Computed values

second transition state for Sn–O bond cleavage in the SnO2 cluster model SnF3-OSn(OH)3 by HF and H3O⁺ in aqueous solution, 3 further explicit waters, etchant at 1 mol/L, its parts already together, a path on which the metal first binds the new group; at this point: Sn-O breaks; ωB97M-V/SMD//B3LYP-D4; Sn-O WBO (bond to leaving group) 0.09; central Sn atomic charge (IAO) 2.12 e; intrinsic atomic orbital (IAO) charge of the departing oxygen -0.90 e